First-principles data

amorphous SiO2 with 4.1 OH/nm², reaction O-[C3H9Si]* + HfCp2Me2 → O-Hf(C5H5)2Me* + [C3H9Si]Me (HfCp2Me2 = bis(cyclopentadienyl)dimethylhafnium) at a full inhibitor layer of (dimethylamino)trimethylsilane (bound by SiMe3(NMe2) + H* → SiC3H9* + C2H7N; 2.8 per nm²), less one molecule per cell,, lateral cell area 1.45 nm², under 10 Pa of gas / transition-state theory on HSE06-D3(BJ)//r²SCAN+rVV10 (remark: not checked against measurements; an unconfirmed saddle; one patch of a glass that a learned potential made; the separated products may be too high; the slab has a lower form; with estimated vibrations) / log10 of the net rate per site in s⁻¹, ignoring competing reactions (150 °C) -18.0 / log10 of the net rate per site in s⁻¹, ignoring competing reactions (250 °C) -15.1 / log10 of the net rate per site in s⁻¹, ignoring competing reactions (350 °C) -13.0